Simulation summary

According to DFT-LDA, La2Ag2Hf3O10 (I4/mmm) has a formation energy of -3.1 eV/atom.